Calculated properties

- beta-VTeO4 (space group P21/c): r²SCAN+U (remark: the magnetic order is undecided) net magnetic moment μ 0.17 μB/atom
- Cu3InO6 (space group Cmmm): spin-polarised G0W0@HSE06 onset of empty d states above EC in HSE06-based G0W0 0.00 eV